Calculated properties

With r²SCAN, we obtain for BaSrMgSi2O7 (space group P21) an alloy formation enthalpy from the P-421m parent compounds Ba2MgSi2O7 and Sr2MgSi2O7 of 1.404 meV per atom.